CCSD(T)//ωB97X-D3(BJ) gives the gas-phase protolysis HfH3F + H2 → HfH4 + HF (remark: the same calculation in ωB97M-V missed its lab check on transition metals' reaction enthalpies) a reaction enthalpy at 298 K of 244.1 kJ/mol.
LAK on r2SCAN geometries gives a Zn atom (bonded to 4 O; 3.15 Å from the defect) at an O vacancy holding two H (charge +2; as one H on metal and a hydroxyl; the missing O was bonded to 3 In and 1 Zn; nearest metals In at 2.2 Å, In at 2.4 Å, Zn at 2.5 Å, In at 3.1 Å and In at 3.2 Å) in amorphous In-Ga-Zn oxide (In:Ga:Zn = 1:3:6) (remark: such values missed their lab check; a learned potential made the glass) a quadrupole coupling C_Q of ⁶⁷Zn of 18.3 MHz.
rev-vdW-DF2 gives the band of the Si-O stretch of OH bonded to Si (mixed with the Si-O stretch of O bonded to Ru and Si; the higher in wavenumber of 2 such; one mode per cell) at the reacting site after the step O-H* + O-Ru(EtCp)* → (O)2Ru* + EtCpH (earlier: Ru(EtCp)(dmpd) binds at O-H and loses dmpd as Hdmpd; dmpd = 2,4-dimethylpentadienyl) on amorphous SiO2 with 4.1 OH per nm² (1.5 nm² cell) (remark: such values missed their lab check in r2SCAN+rVV10; one small patch, and a learned potential made the glass; the product may have lower forms) a harmonic wavenumber of 957 cm-1.
HSE06 predicts that the C–O complex (CP–OP) in InP (ground-state configuration in each charge state) has a lowest principal value of the elastic dipole (positive if it expands the crystal) (charge 0) of -17.6 eV, a middle principal value of the elastic dipole (positive if it expands the crystal) (charge 0) of -17.3 eV and a highest principal value of the elastic dipole (positive if it expands the crystal) (charge 0) of -8.4 eV.
r2SCAN gives the recoil ejection of W from the surface of tungsten (110) (clean starting surface, added hydrogen coverage 7.1 nm⁻²) (outward normal kick, W site with 10 W-W and 3 W-H bonds to the surface, 1.07 Å down from the uppermost atom, 0.85 nm² surface cell at 0 K) a mean length of its W-W bonds to the surface (before the kick) of 2.91 Å, a mean length of its W-H bonds to the surface (before the kick) of 1.97 Å, a Bader charge of the kicked W (before the kick) of 0.35 e, a mean Bader charge of the H bonded to it (before the kick) of -0.43 e and a mean Bader charge of the W bonded to it (before the kick) of 0.12 e.
harmonic transition-state theory on RPBE//rev-vdW-DF2 predicts that the reaction NiCp2* → Ni(Cp)* + (Cp)* on Ni/Si-terminated NiSi(111) precovered with 2.6 N(CH3)2 per nm² (A = 1.54 nm²) (remark: any barrier to entering the layer is left out; only an estimate, as no saddle converged; may be too fast, as any rise to the separated fragments isn't counted) has a log10 of the reaction probability per collision from the gas (300 °C, if the layer doesn't block it) of -26.1.
PBEsol gives the band of the Mo-O stretch of O bonded to Mo and Ti (one mode per cell) at the reacting site before the step MoO2Cl* → MoO2* + Cl* (earlier: MoO2Cl2 dissociates at its bond to Cl) on bare anatase TiO2(101) (1.2 nm² cell) (remark: not checked against measurements; rough, from few k-points) an infrared intensity (per cell, summed over both in-plane directions) of 300 km/mol.
RPBE on rescaled r2SCAN geometries gives an added boron atom in amorphous Ti60Ni40 (not ZPE-corrected, mean across cells) (remark: not checked against measurements; a site's energy may be too low, if the glass itself settled; a most stable site has a host atom moved to another place, and a lower one may have been missed; the chain of hops may not join up in DFT; a learned potential made the glass) an activation energy of diffusion of 1.59 eV.